DFT results

compound & symmetry & case & method & remark & enthalpy of formation [eV atom⁻¹] & experiment \\
\hline
BiSbBr$_6$ & - & two-dimensional (2D) nanosheet & PET-OMAD-S+D3(BJ) (machine-learned potential) & - & -0.8 & - \\
PdNbTaS$_6$ & - & two-dimensional (2D) nanosheet & DFT-PBEsol & - & -0.9 & - \\
2H-tungsten ditelluride & - & two-dimensional (2D) nanosheet, layer number N = 1 & rev-vdW-DF2 & - & 0.0 & - \\
α-alumina & R-3c, rhombohedral & - & r2SCAN+rVV10 & doubtful: it includes the strain energy of another functional's geometry & -3.4 & formation enthalpy = -1675.7 kJ/mol, or -3.4735 eV/atom (rhombohedral, 298 K) \\